PdAgZn₂ (Fm-3m) by DFT-HSE06 => DOS near EF (about ±0.4 eV) 0.262 states/eV per atom
Zr₄AlC₂Sb (P-6m2), neutral Sb vacancy defect (VSb), 32-atom cell by DFT-PBEsol => DOS near EF (about ±0.4 eV) 0.467 states/eV per atom